crystal  symmetry  theory  formation energy [eV per atom]  experiment
Cu2HgSnTe2S2  C2, #5  r2SCAN+rVV10  -0.26  -
Pt8Ga2As  P4/mmm  r²SCAN  -0.41  -
Bi4MgO9  P2/c, #13  r²SCAN  -1.30  -
NaNb2O4(AsO4)  P21/c  r²SCAN  -2.40  -
C36 Laves phase MgNi2  -  r2SCAN+rVV10  -0.15  formation enthalpy -55.3 kJ/mol (MgNi2 type (C36), 298 K)
CaLaAuSi3  Fmmm, #69  r²SCAN  -0.80  -
AsTeS3  P21/m, #11  r2SCAN+rVV10  0.05  -
TaNb2C3  C2/m, #12  r²SCAN  -0.66  -
Ba3Rh2In2  Pbcm, #57  r2SCAN+rVV10  -0.45  -
scheelite-type SrMoO4  I41/a  r2SCANh  -2.75  formation enthalpy -370 kcal/mol (298 K)
HoMn2  P63/mmc, #194  r²SCAN  -0.10  -
orthorhombic Y3Ge5  -  r²SCAN  -0.78  -
MgHgSi2P4  I-4, #82  r2SCAN+rVV10  -0.32  -
Sn5Te4S  R3m  r2SCAN+rVV10  -0.30  -
ScAlCO  P63mc  rev-vdW-DF2  -1.86  -
Zr2Zn  I4/mmm  GGA-PBEsol  -0.18  -